Simulation summary

With HSE12s, we obtain for the (001) surface of TaPt3Ni [C2/c] (6.7 Å film) a workfunction of 5.09 eV.
Calculations on the (110) surface of MnAu2Ga [Fm-3m] (4.5 Å film) with GGA-PBEsol yield a workfunction of 4.68 eV.
With r2SCAN+SOC, we obtain for a (001)-oriented surface of Ge1 La1 Rh1 [C2/m, No. 12] (10.4 Å film) a workfunction of 2.52 eV.
With GGA-PBEsol, we obtain for a (010)-oriented surface of Sb4 Se3 Te3 [Immm, No. 71] (6.0 Å film) a workfunction of 4.04 eV.
With r²SCAN, we obtain for the (110) surface of NbPd2 [I4/mmm] (4.7 Å film) a workfunction of 4.57 eV.
With vdW-DF3-opt2, we obtain for a (100)-oriented surface of Ba1 Pd2 Sr2 [Cmc2$_1$, No. 36] (6.7 Å film) a workfunction of 2.77 eV.
With GGA-PBEsol, we obtain for a (110)-oriented film of Al1 Au2 (about 10 Å thick, with Cu for the outermost Au) a workfunction of 4.57 eV.
Calculations on a (11$\bar{2}$0)-oriented surface of Ag1 Bi1 Sn1 [R$\bar{3}$m, No. 166] (9.0 Å film) with r²SCAN yield a workfunction of 4.47 eV.
With HSE, we obtain for a (001) film of NiCu3 (about 13 Å thick ({10-10} on the underlying hexagonal axes)) a workfunction of 4.56 eV.
Calculations on a (110)-oriented surface of Co1 Ga1 Ru1 Zr1 [F$\bar{4}$3m, No. 216] (10.8 Å film) with HSE yield a workfunction of 4.00 eV.
With r²SCAN, we obtain for Cd at the Bi position ($\mathrm{Cd_{Bi}}$) in a sheet of Bi2 In2 Sb2 Te9 (1 in 4) (remark: doubtful) a workfunction of 5.27 eV.
With GGA-PBEsol, we obtain for the (110) surface of Ti3Te4 [C2/m] (7.1 Å film) a workfunction of 4.44 eV.
Calculations on a (10$\bar{1}$0)-oriented surface of Ge2 Pt1 Ti6 [P$\bar{6}$2m, No. 189] (12.4 Å film) with GAM yield a workfunction of 3.89 eV.
Calculations on a (11$\bar{2}$0)-oriented surface of Ag1 Pt3 [R$\bar{3}$m, No. 166] (5.5 Å film) with v2-sregTM yield a workfunction of 5.15 eV.
With r²SCAN, we obtain for a (110)-oriented surface of Pd4 Zn5 Zr1 [P4/mmm, No. 123] (4.3 Å film) a workfunction of 4.47 eV.
With GGA-PBEsol, we obtain for a (10$\bar{1}$1)-oriented film of Te4 W3 (about 14 Å thick, with S for the outermost Te) a workfunction of 4.91 eV.